The neutral Ag_i defect in ZnAgCaSi2 (space group I-4m2) (vs. pure elements, 25 atoms/cell) was studied in PBEsol+D3(BJ) (remark: doubtful: it includes the strain energy of another functional's geometry), where its formation energy equals 1.82 eV.
The neutral Va_C defect (site 3 of 6) in WHf2Si3C6 (space group P3m1) (periodic cell with 36 atoms) was studied in TASK, where its density of states within about 0.4 eV of the Fermi level equals 0.225 states/eV per atom.
Within optPBE-vdW, the (110) surface of BaLa2Zn3 (space group P4/mmm) (10.7 Å film) (remark: doubtful) is found to have a density of states within about 0.2 eV of the Fermi level of 0.934 states/eV per atom.
A neutral C interstitial in NbW2Mo8 (space group C2/m) (33-atom cell, from the pure elements) was studied in HSE06 (remark: doubtful: it includes the strain energy of another functional's geometry), where its formation energy equals 1.11 eV.